interstitial H in amorphous In-Ga-Zn oxide (In:Ga:Zn = 1:1:2) (162-atom sample no. 5) was studied in HSE06 (relaxed in HSE06) (remark: a learned potential made the glass; the activation energy is too high, to judge by measurements), where its percolation barrier for migration, referenced to the deepest site, charge +1 equals 1.28 eV.
The etch step (*Ge)SiCl3 + Cl(g) → *Ge• + SiCl4(g) (Cl• breaking the last Si-Ge back bond, from the Si side; once the site has reacted with 2 Cl2; Ge in place of two of the site's Si neighbours) on Si(100)-(2×1) passivated with one Cl per dimer atom (two per dimer) (1.18 nm² cell) was studied in transition-state theory on HSE06-D3(BJ)//r²SCAN+rVV10 with a ωB97M-V cluster correction (remark: r2SCAN+rVV10 missed its lab check on barriers; includes the strain of a crowded layer; semilocal DFT tends to lower or remove radicals' barriers), where its log10 k_ads→TS (s⁻¹) at 25 °C, adsorbed state as reactant equals 2.1 and its log10 k_ads→TS (s⁻¹) at 250 °C, adsorbed state as reactant equals 6.6.
Within DFT-PBEsol, Pca21-phase ZrO2 doped with 6.25% Al and 6.25% Y (cation-site basis) and containing 3.12% compensating O vacancies (O-site basis) (stress-free, one quasi-random Zr28Al2Y2O62 cell) (remark: a more distorted form of the stress-free polar phase is lower) is found to have an average low-frequency dielectric constant at constant strain of 26.3, a static dielectric constant along the long a axis at fixed strain of 21.1, a κ along b (static, fixed strain) of 28.6 and a low-frequency dielectric constant along [001], the polar axis, at constant strain of 29.3.
Within DFT-HSE06, substitutional N at the O site in low-density amorphous InGaZnO4 (ρ = 5.24 g/cm³) (at an O site originally bonded to Ga at 1.82 Å, In at 2.15 Å, In at 2.19 Å, Fermi level at the conduction band minimum, against ½N2 and ½O2) (remark: a learned potential made the glass; not checked against measurements, and a related check on crystals missed; a single hole may be bound too weakly; one site in one model) is found to have a formation energy in charge state 0 of 4.81 eV.
Within transition-state theory on HSE06-D3(BJ)//r²SCAN+rVV10, the reaction N-H* + MoO2Cl2 → N-MoO2Cl* + HCl on AlN(0001), with NH2 on three in four of the top Al atoms and NH3 on the rest (1.00 nm² cell, gas at 10 Pa) (remark: r2SCAN+rVV10 missed its lab check on sticking probabilities; a higher saddle may lie on the way; a lower path may exist; includes a surface proton's move; other bonds change too; the polar slab has an unscreened field; the saddle may be that of another motion) is found to have an Arrhenius activation energy of the reaction from the adsorbed state at 250 °C of 0.81 eV and a common logarithm of the forward reaction rate coefficient (per second, from the adsorbed state) at 250 °C of 5.6.
Within transition-state theory on rev-vdW-DF2//r²SCAN+rVV10, the reaction SiCl4(g) → SiCl3* + Cl* (dissociative adsorption) at two neighbouring atoms of a step's edge (bare Si and bare Si) on otherwise H-covered 4H-SiC(000-1) with bilayer steps (2.62 nm² cell) (remark: r2SCAN+rVV10 missed its lab check on barriers; a spin crossing wasn't calculated; its electronic state is in doubt) is found to have a log10 k_ads→TS (k in s⁻¹) at 1100 °C of 11.9.
Within DFT-r2SCAN, Ag at the Σ3 symmetric tilt boundary with (112) boundary plane and [1-10] tilt axis in fcc Cu (one solute atom per 0.63 nm²) (remark: only its sign was checked against measurements) is found to have a Rice-Wang ΔW_sep per solute, no solute migration to a better surface site after cleavage (< 0 embrittling) of -0.17 eV and a ΔW_sep per unit area, no solute redistribution after cleavage of -0.04 J/m^2.
Within rev-vdW-DF2, H atom transfer from adsorbed AlH3Cl to the Al-terminated θ-CuAl2(001) surface, leaving AlH2Cl* is found to have an Al-H bond length in the transition state (breaking bond) of 3.73 Å, a ν_imag of the transition state (magnitude, slab frozen) of 424 1/cm and a ZPE correction to the forward barrier of -0.07 eV.
Hf0.5Zr0.5O2:Ce (Pca2₁, Ce on 9.38% of cation sites) (stress-free, one quasi-random Zr15Hf14Ce3O64 cell) was studied in r²SCAN+rVV10, where its average low-frequency dielectric constant at constant strain equals 24.9, its static dielectric constant along the long a axis at fixed strain equals 21.5, its κ along b (static, fixed strain) equals 26.4 and its low-frequency dielectric constant along [001], the polar axis, at constant strain equals 26.9.
An I atom (in HfI4; bonded to Hf; one of 3 alike) of reacted HfI4 (inserted into a surface Si-O bond) on dehydrated amorphous SiO2 with strained, exposed Si sites and 1.4 free OH/nm² (coverage 0.69 per nm²) was studied in r²SCAN+rVV10 (remark: one small patch, and a learned potential made the glass; the surface is metastable, as it has a lower form; other products may be lower), where its bond length d(I-Hf) equals 2.71 Å and its z − z(top heavy atom of the adsorbate-free surface) equals 2.4 Å.
Within DD-PBE0, self-trapped holes (a peroxide at charge +2) in amorphous In-Ga-Zn oxide (In:Ga:Zn = 2:3:1) (on atoms within a few Å of an O site at the top of the valence band, originally bonded to Ga at 1.90 Å, Zn at 1.96 Å, In at 2.09 Å, Fermi level at the conduction band minimum, against the perfect film) (remark: a learned potential made the glass; not checked against measurements, and a related check on crystals missed; one site in one model) is found to have a formation energy in charge state +2 of 4.57 eV.
Within ωB97M-V/SMD//B3LYP-D4, the aqueous oxidation of the Si-Sb bond of SiH2(OH)-SbH2 (a cluster model of antimony-doped silicon) by peracetic acid (3 further explicit waters, etchant at 1 mol/L, multistep oxidation) (remark: this method missed its lab check; the change with temperature is unreliable; B3LYP-D4 and ωB97M-V disagree, so the saddle may be misplaced) is found to have a Gibbs energy of activation at 80 °C taken as the largest increase from the reactants or any preceding minimum of 100.5 kJ mol⁻¹ and a log10 of the reaction rate per bond in 1/s from the Eyring equation at 80 °C with 1 M etchant of -2.0.